crystal, space group, case, theory, remark, result, expt.
ordered AlAs₀.₅Sb₀.₅, P3m1, +2% uniaxial strain along [1-100], PBE+D3, -, "hole mass (harmonic mean over directions) 0.229 m_e; energy relative to the unstrained cell 2.929 meV/atom; uniaxial stress, positive in tension 1.762 GPa", -
ZrTi3Si3Ge, Pm, -1.5% biaxial strain in the (001) plane, DFT-PBEsol, -, lattice constant a 5.016 Å; lattice constant b 3.586 Å; lattice constant c 7.223 Å; density 5.325 g/cm³; mean distance to the nearest neighbour 2.486 Å; shortest distance from Zr to its first shell of neighbours 2.593 Å, -
SiTi, Cmcm, -, DFT-PBE, -, density 3.713 g/cm³; mean distance to the nearest neighbour 2.581 Å; lattice constant a 3.472 Å; lattice constant b 6.014 Å; lattice constant c 6.505 Å; mean distance from the Ti site to its 10 nearest neighbours 2.894 Å, "SiTi (orthorhombic, Pnma): density = 4.24 g/cm³"
Al₂MgO₆Zr, Pmma, Pmma order with 33% unlike pairs, DFT-PBEsol, -, energy relative to the Imm2 order 26.59 meV/atom, -
CdMg5S3Te3, P3m1, -, PET-OMAD-S (machine-learned potential), -, formation energy -0.99 eV per atom, -
C₃Si₃SnTa, Pmm2, -, DFT-PBE, -, density 5.858 g/cm³; mean distance to the nearest neighbour 2.021 Å; lattice constant a 3.053 Å; lattice constant b 7.790 Å; lattice constant c 5.006 Å; mean distance from the Ta site to its 4 nearest neighbours 2.775 Å, -
MnP₂S₆V, C2, -, rVV10, -, mean electron effective mass 1.52 electron masses, -
Co₅Cu, P3̄m1, "+1.6% biaxial strain in the (0001) plane, other dimensions held", DFT-PBE, -, net magnetic moment 1.38 μB per atom, -
BrPSn, P3m1, -, optB88-vdW, -, hole mass (harmonic mean over directions) 0.506 m_e, -
Co₂Mo, Fd3̄m, -2.4% biaxial strain in the (001) plane, EAM (force field), -, volume 12.8 Å³ per atom, -
ordered WS₀.₅Se₁.₅, P6̄m2, -, PBE+D3(BJ), -, lattice constant a 3.247 Å; lattice constant c 25.26 Å; density 9.165 g/cm³; mean distance to the nearest neighbour 2.495 Å, -
NbO₅Ta, Pmm2, "+1% uniaxial strain along [001], other dimensions held", SevenNet-0+D3(BJ) (machine-learned potential), doubtful, "energy relative to the unstrained cell 1.506 meV/atom; uniaxial stress, positive in tension 3.715 GPa", -